Calculated properties

| Compound | Space group | System | Functional | Remark | Result |
|---|---|---|---|---|---|
| RhH(PF₃)₄ on PF₃-precovered Rh(111) (1.9 PF₃/nm²) | - | supercell area of 1.57 nm² | optB88-vdW//rev-vdW-DF2 | the same calculation in rev-vdW-DF2 missed its lab check on clean surfaces | adsorption energy E_ads (negative = bound) -2.04 eV |
| bare Ni(111) substrate | - | ordered monolayer of the alkyne C14H26 (R-C≡CH → RCC* + ½ H2, R = dodecyl) | rev-vdW-DF2 | not checked against measurements; a small difference, which magnifies errors | grafting energy per additional molecule between grafting densities of 3.85 and 4.81 nm⁻² (negative = favourable) -2.6 eV; grafting energy per additional molecule between grafting densities of 4.81 and 5.50 nm⁻² (negative = favourable) -2.6 eV |
| TiSi2 | Cmcm | dissolved Cd, rich limits set by the pure elements or spontaneous vacancies, ignoring other compounds | PBEsol on r²SCAN geometries | not checked against measurements | activation energy for interstitial diffusion at equilibrium under Ti-rich conditions, referenced to the most stable site 6.64 eV; activation energy for interstitial diffusion at equilibrium under Si-rich conditions, referenced to the most stable site 5.63 eV |
| 4H-SiC | P6₃mc | pair made of an oxygen substitutional on carbon and a magnesium substitutional on silicon (O_{C}–Mg_{Si}), 4H polytype, charge +1, spin 1/2, on the hexagonal site of C and the quasi-cubic site of Si, about C1 symmetry, nucleus: Si with 4 C at 1.85 to 1.89 Å, 1.85 Å from the atom with the most spin, the lower in isotropic coupling's size of 2 such | DD-PBE0 on HSE06 geometries | - | N↑ − N↓ in the atom's Voronoi cell 0.001 electrons |
| reaction CuCl* → Cu* + Cl* on Al-terminated θ-CuAl2(001) precovered with 19.2 H per nm² | - | supercell area of 1.46 nm² | RPBE//rev-vdW-DF2 | this method puts whole depositions too far uphill; the surface itself rearranges | reaction energy with each species adsorbed separately -0.01 eV |
| AlP (F-43m) with Be on 1.56% of the Al sites (3.8×10²⁰ cm⁻³) | - | periodic array of neutral dopants, at the undoped r2SCAN lattice, no spin-orbit coupling | LAK on r²SCAN geometries | the same calculation in HSE06 missed its lab check | calculated doped-minus-undoped band gap difference using the host-like band edges -0.027 eV |
| sinoite (Si₂N₂O) | - | silver hopping between interstitial positions, path: the lowest for long-range travel along one line, charge +1 | GGA-PBEsol | not checked against measurements | lowest principal component of the activation elastic dipole tensor, transition state minus the orientation average of the ground state (positive if the crystal expands) 1.9 eV; intermediate principal value of the saddle-point elastic dipole tensor relative to the orientation-averaged ground state (positive = expansive) 2.5 eV; maximum eigenvalue of the elastic dipole difference P_saddle − ⟨P_gs⟩, with ⟨ ⟩ the average over orientations (positive = expansive) 9.3 eV |
| ZrSiO₄ | I4₁/amd | nitrogen substitutional on oxygen (N_{O}), total spin moment of 1 μB in the +4 charge state and 2 μB in the +3 charge state | DD-r²SCAN | it has rearranged away from the named sites; the same atoms are lower as another defect; one charge is never the lowest (negative U); such values missed their lab check | vertical photoluminescence energy for electron capture at charge +4 3.71 eV; vertical optical ionization energy, hole to the valence band, initial charge state +4 3.97 eV |
| bulk GaP (F-43m) in which 3.12% of the gallium sites are occupied by aluminum (impurity density 7.7×10²⁰ cm⁻³) | - | without spin-orbit coupling, periodic arrangement of neutral dopant atoms, undoped bulk r2SCAN cell dimensions | r²SCAN | the same calculation in HSE06 missed its lab check | calculated doped-minus-undoped band gap difference using the host-like band edges 0.005 eV |
| bare Ge(100) slab with p(2×2) dimer buckling | - | surface Ge atom (bonded to 3 Ge, and to Si of the adsorbate; 0.4 Å below the adsorbate-free surface's top heavy atom) beside the adsorbed product of the step SiH2(NEt2)2 → SiH2(NEt2)* + NEt2*, coverage = 0.78/nm2 | PBEsol ΔSCF on r²SCAN+rVV10 geometries | its lab check passed, but had no case like this; a 3p hole stands in for the 3d one; the product may have lower forms | Ge 3d5/2 core-level binding energy (CLBE, from the surface's pre-adsorption vacuum level, aligned to one measured peak) 33.57 eV; Ge 3d5/2 CLS relative to the substrate component -0.25 eV |
| HfO2 | Pca21 | Si on Hf's site next to interstitial O, charge -2, at a 3-fold site of O, C1 symmetry, local vibrational mode: the 3rd highest of 3 found about its light atoms | PBEsol at r²SCAN's lattice | its lab check passed, but had no case like this; may lie within the host's longitudinal optical band | harmonic vibrational wavenumber 796 1/cm |
| diamond cubic Si | Fd-3m | Au on Si's site next to Te on Si's site, charge 0, spin 1/2, about Cs symmetry, nucleus: Si with 3 Si at 2.32 to 2.36 Å and 1 Au at 2.37 Å, 2.37 Å from the atom with the most spin, mean of 2 alike | HSE | - | N↑ − N↓ in the atom's Voronoi cell 0.186 electrons; integrated s spin density inside the atomic PAW sphere 0.012 electrons; p contribution to the site's PAW-sphere spin magnetisation 0.069 electrons; d contribution to the site's PAW-sphere spin magnetisation 0.001 electrons |